Simulation summary

## oxidative addition reaction NiCl2 + HI → NiHCl2I in the gas phase
ωB97X-D3(BJ) results
remark: spin-contaminated; a species has a lower, rearranged form
Hirshfeld charge on Ni in the product: 0.19 e